Computed values

HSE06 run on rhombohedral RhTb7Br12 [R-3] (remark: 4f levels left out) finished: theoretical band gap = 0.80 eV
HSE06 run on Hg2ZnTe3 [Cc] finished: theoretical band gap = 0.58 eV
r²SCAN+rVV10 run on rhombohedral Tl6TeO12 [R-3] finished: theoretical band gap = 0.06 eV
HSEsol run on tetragonal InScS3 [I41/amd] finished: theoretical band gap = 2.39 eV
HSE06 run on tetragonal AgGdTe2 [P-421m] finished: theoretical band gap = 1.55 eV
an optimally tuned hybrid with spin-orbit coupling run on trigonal GeAs4Se7 [P-3m1] finished: theoretical band gap = 0.44 eV
HSE06 run on trigonal NiY6Si2S14 [P3] finished: theoretical band gap = 2.90 eV
HSEsol run on monoclinic Sn2Te5 [C2/m] finished: theoretical band gap = 0.00 eV
HSE06 run on InSb2Se3 [P-3m1] finished: theoretical band gap = 0.25 eV
HSE06 run on cubic Cr2MgSe4 [Fd-3m] finished: theoretical band gap = 1.56 eV
G0W0 with spin-orbit coupling run on tetragonal Ta2Bi2BaO9 [I4/mmm] finished: theoretical band gap = 3.15 eV
r2SCAN run on tetragonal Ag3Te2 [P-421m] finished: theoretical band gap = 0.00 eV
r2SCAN run on tetragonal KGe [I41/acd] finished: theoretical band gap = 1.31 eV
r2SCAN run on La2Al3Sn [Pmm2] finished: theoretical band gap = 0.00 eV
PBE0 run on monoclinic In8Ba8O19 [Cm] finished: theoretical band gap = 3.23 eV
r²SCAN+U run on NaFeO2 [I-42d] finished: theoretical band gap = 3.52 eV